Calculated properties

formula, symmetry, case, experiment, method, remark, ionization energy [eV]
SiO2, "Cc, monoclinic", "(010) surface, 13.2 Å film", SiO2 (amorphous): ionisation energy = 9.4 eV, PBE, -, 6.53
Al4GeO8, "C2/m, monoclinic", "(001) surface, 22.8 Å film", -, HSE06@PBE, -, 7.89
Sb6SSe2Te6, "Cm, monoclinic", "nanosheet, 2 layers", -, PBE+D3(BJ), doubtful, 4.42
ordered GaTe0.5Se0.5, -, nanosheet, -, r2SCAN, doubtful, 5.45
TiSiO4, "Pmc21, orthorhombic", "(010) surface, 15.3 Å film", -, r2SCAN, -, 6.80
ordered InAs0.5P0.5, "P3m1, trigonal", "(11-20) surface, 6.3 Å film", -, r²SCAN+rVV10, -, 5.58
GaAlWO6, "P-421m, tetragonal", "(100) surface, 4.6 Å film", -, PBE0@PBE, -, 9.38
BN, "P-6m2, hexagonal", "nanosheet, 3 layers", -, HSE06@PBE, -, 6.59
ordered Si0.5Ge0.5O2, "C2221, orthorhombic", "(110) surface, 10.0 Å film", -, PBEsol, "doubtful: the cells may differ in a second way, such as a distortion that only some of them made, so their differences needn't come from the stated change", 8.08
α-Sn, "Fd-3m, cubic", "(001) surface, 13.1 Å film, hydrogen-capped", -, PBEsol, -, 4.64
PbSn3O4, Pmm2, "sheet, 2 layers", -, PBE+D3(BJ), doubtful, 4.93
NaLaO2, I41/amd, "(001) surface, 14.2 Å film", -, PBEsol, -, 3.23